Calculated properties

formula & space group & system & method & remark & energy of substitution [eV] \\
\hline
triclinic Cd2HgS3 & P1 & Cu on the Cd site (Cu(Cd)) (site 2 of 3), 1 out of 12 & r2SCAN+D4 & doubtful: it includes the strain energy of another functional's geometry & 1.7 \\
tetragonal zinc orthotitanate (Zn2TiO4) & P4_322 & P on the O site (P(O)) (next to 1 Ti and 3 Zn), 1 out of 16 & PBEsol & - & 5.6 \\
rhombohedral Y4SeS2 & R-3m & Br on the S site (Br(S)), 1 out of 8 & PET-OMat-S (machine-learned potential) & - & 2.1 \\
tetragonal TaRhNiZn & I-4m2 & W on the Ta site (W(Ta)), 1 out of 8 & r2SCAN & - & 1.5 \\